DFT results

Compound & System & Theory & Remark & ΔEB(Ga 1s, initial state) with respect to the pristine-film Ga average [eV] & Initial-state Ga 1s core-level binding energy shift relative to the same atom in the defect-free structure [eV] \\
\hline
amorphous InGaO_x (In/Ga = 2/1) & Ga atom (bonded to 4 O; to 5 O without the defect; 2.64 Å from the defect) at interstitial H (charge -1; as H on metal; nearest metals Ga at 1.5 Å, In at 2.5 Å, Ga at 2.6 Å, Ga at 3.1 Å and In at 3.4 Å) & DFT-r2SCAN & not checked against measurements; a learned potential made the glass; usually not the lowest form at this charge; includes a lasting rearrangement of the glass; without the cell's charged background, about 0.2 eV higher per unit of positive charge; with the core hole its sign may differ & -0.01 & 0.15 \\
amorphous-phase Ga2O3 & Ga atom (bonded to 4 O; 3.53 Å from the defect) at an O vacancy (charge +2; the missing O was bonded to 3 Ga; nearest metals Ga at 1.6 Å, Ga at 2.1 Å, Ga at 2.2 Å, Ga at 3.1 Å and Ga at 3.3 Å) & DFT-r2SCAN & not checked against measurements; a learned potential made the glass; includes a lasting rearrangement of the glass; without the cell's charged background, about 0.2 eV higher per unit of positive charge; with the core hole its sign may differ & 0.18 & -0.29 \\
amorphous Ga-Zn oxide (Ga:Zn = 1:2) & Ga atom (bonded to 4 O; 2.64 Å from the defect) at interstitial H (charge +1; as a hydroxyl; nearest metals Zn at 2.4 Å, Zn at 2.5 Å, Ga at 2.6 Å, Zn at 2.7 Å and Ga at 3.4 Å) & DFT-r2SCAN & not checked against measurements; a learned potential made the glass; includes a lasting rearrangement of the glass; without the cell's charged background, about 0.2 eV higher per unit of positive charge; with the core hole its sign may differ & 0.12 & 0.12 \\
amorphous GaZnO_x (Ga/Zn = 5/1) & Ga atom (bonded to 4 O; 3.89 Å from the defect) at an O vacancy holding one H (charge -1; as H on metal; the missing O was bonded to 2 Ga and 1 Zn; nearest metals Ga at 1.6 Å, Ga at 1.6 Å, Zn at 2.3 Å, Ga at 2.9 Å and Ga at 3.1 Å) & DFT-r2SCAN & not checked against measurements; a learned potential made the glass; metals trap two of the electrons; without the cell's charged background, about 0.2 eV higher per unit of positive charge; with the core hole its sign may differ & 0.10 & 0.00 \\
amorphous In-Ga oxide (In:Ga = 1:2) & Ga atom (bonded to 4 O; 3.42 Å from the defect) at an O vacancy (charge +2; the missing O was bonded to 2 In and 1 Ga; nearest metals Ga at 2.0 Å, In at 2.1 Å, In at 2.5 Å, In at 3.0 Å and In at 3.2 Å) & DFT-r2SCAN & not checked against measurements; a learned potential made the glass; without the cell's charged background, about 0.2 eV higher per unit of positive charge; with the core hole its sign may differ & 0.04 & 0.04 \\
amorphous InGaO_x (In/Ga = 1/5) & Ga atom (bonded to 4 O; to 5 O without the defect; 2.59 Å from the defect) at interstitial H (charge -1; as a hydroxyl; nearest metals Ga at 2.3 Å, Ga at 2.5 Å, Ga at 2.6 Å, Ga at 2.7 Å and Ga at 2.7 Å) & DFT-r2SCAN & not checked against measurements; a learned potential made the glass; metals trap two of the electrons, and in HSE06 such forms are almost never as stable as charge +1; includes a lasting rearrangement of the glass; without the cell's charged background, about 0.2 eV higher per unit of positive charge; with the core hole its sign may differ & -0.07 & 0.22 \\
amorphous InGaO_x (In/Ga = 3/1) & Ga atom (bonded to 4 O; 3.68 Å from the defect) at an O vacancy holding one H (charge -1; as H on metal; the missing O was bonded to 3 In and 1 Ga; nearest metals In at 2.1 Å, In at 2.2 Å, Ga at 2.5 Å, In at 2.7 Å and In at 3.6 Å) & DFT-r2SCAN & not checked against measurements; a learned potential made the glass; it may ionize in a larger cell; metals trap two of the electrons, and in HSE06 such forms are almost never as stable as charge +1; without the cell's charged background, about 0.2 eV higher per unit of positive charge; with the core hole its sign may differ & 0.14 & -0.05 \\
a-InGaZnO (In:Ga:Zn = 1:4:1) & Ga atom (bonded to 6 O; 3.47 Å from the defect) at interstitial H (charge +1; as a hydroxyl; nearest metals Ga at 2.3 Å, In at 2.8 Å, Ga at 3.0 Å, Zn at 3.1 Å and Ga at 3.2 Å) & DFT-r2SCAN & not checked against measurements; a learned potential made the glass; includes a lasting rearrangement of the glass; without the cell's charged background, about 0.2 eV higher per unit of positive charge; with the core hole its sign may differ & -0.18 & 0.03 \\
a-InGaZnO (In:Ga:Zn = 2:1:3) & Ga atom (bonded to 4 O; 1.94 Å from the defect) at an O vacancy (charge +2; the missing O was bonded to 2 Ga and 2 Zn; nearest metals Ga at 1.9 Å, Zn at 2.4 Å, Ga at 2.4 Å, Zn at 2.5 Å and Zn at 3.6 Å) & DFT-r2SCAN & not checked against measurements; a learned potential made the glass; includes a lasting rearrangement of the glass; without the cell's charged background, about 0.2 eV higher per unit of positive charge; with the core hole its sign may differ & 0.28 & 0.42 \\
underdense amorphous InGaZnO4 of density 5.24 g/cm³ & Ga atom (bonded to 4 O; 3.86 Å from the defect) at an O vacancy (charge 0; the missing O was bonded to 2 Ga and 1 Zn; nearest metals Ga at 1.3 Å, Ga at 1.5 Å, Zn at 3.1 Å, Ga at 3.9 Å and In at 3.9 Å) & DFT-r2SCAN & not checked against measurements; a learned potential made the glass; with the core hole its sign may differ & 0.00 & -0.04 \\
amorphous GaZnO_x (Ga/Zn = 2/1) & Ga atom (bonded to 4 O; 2.66 Å from the defect) at an O vacancy with one H 2.0 Å away (charge -1; as H on metal; the missing O was bonded to 2 Ga and 2 Zn; the metals nearest to the vacant site are Ga at 1.5 Å, Zn at 1.6 Å, Ga at 2.0 Å, Zn at 2.7 Å and Zn at 2.8 Å) & DFT-r2SCAN & not checked against measurements; a learned potential made the glass; metals trap two of the electrons; without the cell's charged background, about 0.2 eV higher per unit of positive charge; with the core hole its sign may differ & -0.07 & -0.07 \\
a-InGaZnO (In:Ga:Zn = 1:1:2) & Ga atom (with a share of the trapped electrons; neighbours O at 1.84, 1.89 and 1.93 Å; nearest metal Ga at 2.44 Å; 1.74 Å from the defect) at an O vacancy holding one H (charge -1; as H on metal; the missing O was bonded to 2 Ga and 1 Zn; nearest metals Ga at 1.5 Å, Ga at 1.7 Å, Zn at 2.1 Å, Zn at 3.2 Å and Zn at 3.4 Å) & DFT-r2SCAN & not checked against measurements; a learned potential made the glass; metals trap two of the electrons, and in HSE06 such forms are almost never as stable as charge +1; without the cell's charged background, about 0.2 eV higher per unit of positive charge; with the core hole its sign may differ & -0.25 & 0.02 \\
a-InGaZnO (In:Ga:Zn = 1:3:6) & Ga atom (bonded to 4 O; 3.97 Å from the defect) at an O vacancy (charge 0; the missing O was bonded to 2 Ga and 2 Zn; nearest metals Ga at 1.5 Å, Zn at 1.6 Å, Zn at 2.3 Å, Ga at 2.7 Å and Ga at 3.5 Å) & DFT-r2SCAN & not checked against measurements; a learned potential made the glass; with the core hole its sign may differ & 0.27 & -0.08 \\
a-InGaZnO (In:Ga:Zn = 1:2:1) & Ga atom (bonded to 4 O; 3.84 Å from the defect) at interstitial H (charge +1; as a hydroxyl; nearest metals Zn at 2.4 Å, Ga at 2.5 Å, In at 2.7 Å, Zn at 2.8 Å and Zn at 2.9 Å) & DFT-r2SCAN & not checked against measurements; a learned potential made the glass; without the cell's charged background, about 0.2 eV higher per unit of positive charge; with the core hole its sign may differ & 0.71 & 0.20 \\
a-InGaZnO (In:Ga:Zn = 3:2:1) & Ga atom (bonded to 4 O; 3.49 Å from the defect) at an O vacancy (charge +2; the missing O was bonded to 1 In and 2 Ga; nearest metals Ga at 1.9 Å, Ga at 2.1 Å, In at 2.1 Å, In at 3.3 Å and Ga at 3.5 Å) & DFT-r2SCAN & not checked against measurements; a learned potential made the glass; includes a lasting rearrangement of the glass; without the cell's charged background, about 0.2 eV higher per unit of positive charge; with the core hole its sign may differ & 0.89 & 0.63 \\
amorphous GaZnO_x (Ga/Zn = 1/5) & Ga atom (bonded to 4 O; 3.41 Å from the defect) at interstitial H (charge -1; as H on metal; nearest metals Zn at 1.7 Å, Zn at 1.8 Å, Zn at 2.9 Å, Zn at 3.0 Å and Ga at 3.1 Å) & DFT-r2SCAN & not checked against measurements; a learned potential made the glass; usually not the lowest form at this charge; without the cell's charged background, about 0.2 eV higher per unit of positive charge; with the core hole its sign may differ & 0.10 & 0.14 \\
amorphous InGaO_x (In/Ga = 1/1) & Ga atom (bonded to 4 O; to 5 O without the defect; 2.47 Å from the defect) at an O vacancy holding one H (charge -1; as H on metal; the missing O was bonded to 2 In and 2 Ga; nearest metals Ga at 2.3 Å, In at 2.3 Å, Ga at 2.5 Å, In at 2.7 Å and Ga at 2.8 Å) & DFT-r2SCAN & not checked against measurements; a learned potential made the glass; it may ionize in a larger cell; metals trap two of the electrons, and in HSE06 such forms are almost never as stable as charge +1; without the cell's charged background, about 0.2 eV higher per unit of positive charge; with the core hole its sign may differ & 0.15 & 0.06 \\
a-InGaZnO (In:Ga:Zn = 2:3:1) & Ga atom (neighbours O at 1.85, 1.87, 2.11 and 2.16 Å; H at 1.60 Å; nearest metal Ga at 3.30 Å; 1.6 Å from the defect) at an O vacancy holding one H (charge +1; as H on metal; the missing O was bonded to 2 In and 2 Ga; nearest metals Ga at 1.9 Å, Ga at 2.4 Å, In at 2.4 Å, In at 2.8 Å and In at 3.4 Å) & DFT-r2SCAN & not checked against measurements; a learned potential made the glass; without the cell's charged background, about 0.2 eV higher per unit of positive charge; with the core hole its sign may differ & 0.34 & 0.08 \\
amorphous GaZnO_x (Ga/Zn = 1/1) & Ga atom (bonded to 5 O; to 4 O without the defect; 3.56 Å from the defect) at interstitial H (charge -1; as H on metal; nearest metals Zn at 1.6 Å, Zn at 1.7 Å, Ga at 2.8 Å, Ga at 3.3 Å and Zn at 3.4 Å) & DFT-r2SCAN & not checked against measurements; a learned potential made the glass; usually not the lowest form at this charge; includes a lasting rearrangement of the glass; without the cell's charged background, about 0.2 eV higher per unit of positive charge; with the core hole its sign may differ & -0.43 & -0.01 \\
a-InGaZnO (In:Ga:Zn = 3:1:1) & Ga atom (bonded to 4 O; 2.87 Å from the defect) at interstitial H (charge -1; as H on metal; nearest metals In at 1.9 Å, In at 2.0 Å, Zn at 2.7 Å, Ga at 2.9 Å and In at 3.4 Å) & DFT-r2SCAN & not checked against measurements; a learned potential made the glass; usually not the lowest form at this charge; without the cell's charged background, about 0.2 eV higher per unit of positive charge; with the core hole its sign may differ & 0.13 & 0.22 \\
a-InGaZnO (In:Ga:Zn = 4:1:1) & Ga atom (bonded to 4 O; 3.21 Å from the defect) at an O vacancy (charge 0; the missing O was bonded to 2 In, 1 Ga and 1 Zn; nearest metals Zn at 1.7 Å, Ga at 2.0 Å, In at 2.4 Å, In at 2.6 Å and Ga at 3.2 Å) & DFT-r2SCAN & not checked against measurements; a learned potential made the glass; with the core hole its sign may differ & 0.27 & 0.24 \\
a-InGaZnO (In:Ga:Zn = 1:3:2) & Ga atom (bonded to 4 O; 2.61 Å from the defect) at interstitial H (charge -1; as H on metal; nearest metals Ga at 1.8 Å, In at 2.1 Å, Ga at 2.5 Å, Zn at 2.6 Å and Ga at 2.6 Å) & DFT-r2SCAN & not checked against measurements; a learned potential made the glass; usually not the lowest form at this charge; without the cell's charged background, about 0.2 eV higher per unit of positive charge; with the core hole its sign may differ & -0.14 & -0.23 \\
a-InGaZnO (In:Ga:Zn = 3:1:2) & Ga atom (bonded to 4 O; 3.57 Å from the defect) at an O vacancy holding one H (charge -1; as H on metal; the missing O was bonded to 1 In and 3 Zn; nearest metals Zn at 1.7 Å, Zn at 1.9 Å, In at 2.0 Å, Zn at 2.1 Å and Zn at 3.3 Å) & DFT-r2SCAN & not checked against measurements; a learned potential made the glass; it may ionize in a larger cell; metals trap two of the electrons, and in HSE06 such forms are almost never as stable as charge +1; without the cell's charged background, about 0.2 eV higher per unit of positive charge; with the core hole its sign may differ & -0.29 & 0.01 \\
amorphous In-Ga-Zn oxide (In:Ga:Zn = 1:1:4) & Ga atom (bonded to 5 O; 3.89 Å from the defect) at an O vacancy with one H 4.2 Å away (charge -1; as H on metal; the missing O was bonded to 1 In and 3 Zn; the metals nearest to the vacant site are Ga at 1.5 Å, In at 1.8 Å, Zn at 2.5 Å, Zn at 2.6 Å and Zn at 3.3 Å) & DFT-r2SCAN & not checked against measurements; a learned potential made the glass; metals trap two of the electrons, and in HSE06 such forms are almost never as stable as charge +1; without the cell's charged background, about 0.2 eV higher per unit of positive charge; with the core hole its sign may differ & -0.36 & -0.04 \\